First-principles data

gas-phase ion-pair formation e⁻ + NsBu2 → CH3CH2CH(CH3)N⁺ (rearranged) + CH3CHCH2CH3⁻ + e⁻, parent molecule: di-sec-butylaminyl radical | r²SCAN-D4//ωB97X-D3(BJ) (remark: not checked against measurements) | thermochemical threshold Eth(0 K): 9.32 eV
the gas-phase ion-pair formation e⁻ + Mg(NH2)2 → Mg(NH2)⁺ + NH2⁻ + e⁻ | PBE0-D3(BJ)//ωB97X-D3(BJ) (remark: not checked against measurements) | thermochemical threshold Eth(0 K): 10.05 eV